Computed values

CrB-type NbB, (001)-plane biaxial strain: +1.6%; hybrid DFT (HSE06) (remark: without LO-TO splitting); highest Γ-point phonon frequency 635 cm^-1
LiCu3TiS4 (space group P-43m, no. 215); rev-vdW-DF2 (remark: without LO-TO splitting); highest Γ-point phonon frequency 432 cm^-1
LiPr2S3H (space group Immm); MACE-MPA-0 (machine-learned potential) (remark: without LO-TO splitting); highest Γ-point phonon frequency 878 cm^-1
Zn2C (space group P63/mmc, no. 194); HISS (remark: without LO-TO splitting); highest Γ-point phonon frequency 476 cm^-1
Y2Se3 (space group C2/m, no. 12); DFT (r2SCAN) (remark: without LO-TO splitting); highest Γ-point phonon frequency 225 cm^-1
RuPd5 (space group P-62m); DFT (PBEsol) (remark: without LO-TO splitting); highest Γ-point phonon frequency 230 cm^-1
ZrVAu (space group P4/nmm), at 2.5 GPa; DFT (PBEsol) (remark: without LO-TO splitting); highest Γ-point phonon frequency 296 cm^-1
Nb6MoSn (space group Pm-3, no. 200); PET-MAD-S 1.6 (machine-learned potential) (remark: without LO-TO splitting); highest Γ-point phonon frequency 243 cm^-1